DFT results

According to DFT-r2SCAN, a (211)-oriented L21 Ni₂VGa surface (spin polarization neglected) has a surface energy of 2.19 J/m2. At the DFT-r2SCAN level, a (11̄0)-oriented triclinic ScIn₂₄Al₇N₃₂ surface (P1, No. 1) shows a surface energy of 1.56 J/m2. According to DFT-r2SCAN, the (001) surface of Fe5Pd (Cmmm) has a surface energy of 2.17 J/m2. At the DFT-r2SCAN level, a (100)-oriented tetragonal ThMn₄Al₈ surface (I4/mmm, No. 139) shows a surface energy of 1.51 J/m2. According to DFT-r2SCAN, a (110)-oriented triclinic Ag₁₆TiGe₇O₂₄ surface (P1, No. 1) (remark: may be polar) has a surface energy of 0.80 J/m2. According to DFT-r2SCAN, a (401)-oriented monoclinic Ti₄CO₅ surface (C2/m, No. 12) has a surface energy of 1.10 J/m2. At the DFT-PBEsol level, a (100)-oriented cubic Mn₃InN surface (Pm3̄m, No. 221) shows a surface energy of 1.67 J/m2. At the DFT-r2SCAN level, the (10-2) surface of Sc6Cu2O (P21/c) shows a surface energy of 1.68 J/m2. At the DFT-r2SCAN level, a (0001)-oriented hexagonal Hf₅CuPb₃ surface (P6₃/mcm, No. 193) shows a surface energy of 1.44 J/m2. At the DFT-r2SCAN level, a (101)-oriented tetragonal ErMo₂Al₄ surface (I4/mmm, No. 139) shows a surface energy of 1.95 J/m2. At the DFT-r2SCAN level, a (1̄11)-oriented triclinic La₂₇RuIr₁₇ surface (P1, No. 1) shows a surface energy of 0.78 J/m2. According to DFT-r2SCAN, a (0001)-oriented trigonal Mg₂Rh₃Bi surface (P3̄m1, No. 164) has a surface energy of 1.38 J/m2. At the DFT-r2SCAN level, a (101̄0)-oriented hexagonal titanium mononitride surface (P6₃/mmc, No. 194) shows a surface energy of 1.96 J/m2. At the DFT-r2SCAN level, a (112)-oriented tetragonal CaBeSi₂N₄ surface (I4̄, No. 82) (remark: may be polar) shows a surface energy of 1.30 J/m2. At the DFT-r2SCAN level, the (11-1) surface of HfWO4 (P2/c) (remark: perhaps lowered by a distortion) shows a surface energy of 0.87 J/m2. According to DFT-r2SCAN, a (101̄1)-oriented hexagonal InGaO₃ surface (P6₃/mmc, No. 194) has a surface energy of 1.42 J/m2. According to r2SCAN+U+rVV10, the (311) surface of MnRh2O4 (Fd-3m) has a surface energy of 1.97 J/m2. At the DFT-r2SCAN level, a (101)-oriented tetragonal Sr₁₆Rh₈Ta₇NbO₄₈ surface (I4/m, No. 87) (remark: may be polar) shows a surface energy of 1.66 J/m2. According to DFT-r2SCAN, the (101) surface of Zr4BN2 (C2/m) has a surface energy of 1.79 J/m2. According to r2SCAN+rVV10, the (010) surface of SrZrO3 (Pnma) has a surface energy of 1.44 J/m2. According to DFT-r2SCAN, a (201)-oriented monoclinic Sc₅GeTe₄ surface (C2/m, No. 12) has a surface energy of 0.64 J/m2. At the DFT-r2SCAN level, a (001)-oriented monoclinic lithium magnesium borate surface (C2/c, No. 15) shows a surface energy of 0.51 J/m2. At the DFT-r2SCAN level, a (201̄)-oriented monoclinic Bi₂GaO₅ surface (Cc, No. 9) (alt. termination) (remark: may be polar) shows a surface energy of 0.71 J/m2. At the DFT-r2SCAN level, a (101)-oriented kesterite AZTS surface (remark: may be polar) shows a surface energy of 0.44 J/m2. According to DFT-r2SCAN, a (120)-oriented tetragonal Sc₅Te₄ surface (I4/m, No. 87) has a surface energy of 0.45 J/m2. At the r2SCAN+rVV10 level, a (010)-oriented pyroxene-type BiGaO₃ surface (remark: may be polar) shows a surface energy of 2.20 J/m2. At the r2SCAN+rVV10 level, a (110)-oriented tetragonal In₂TeSe₂ surface (I4₁md, No. 109) shows a surface energy of 0.51 J/m2. At the DFT-r2SCAN level, a (101)-oriented triclinic Sr₂₄Hf₆O₃₅Te surface (P1, No. 1) shows a surface energy of 0.82 J/m2. According to DFT-r2SCAN, the (210) surface of CuMg7Sc16O32 (P-43m) (remark: may be polar) has a surface energy of 1.70 J/m2. At the r2SCAN+rVV10 level, a (010)-oriented orthorhombic lanthanum polyphosphate surface (C222₁, No. 20) shows a surface energy of 0.78 J/m2. At the DFT-r2SCAN level, a (100)-oriented cubic La₃₂N₃₁S surface (Pm3̄m, No. 221) shows a surface energy of 0.61 J/m2. According to DFT-r2SCAN, a (210)-oriented cubic Cs₂RbYF₆ surface (Fm3̄m, No. 225) has a surface energy of 0.32 J/m2.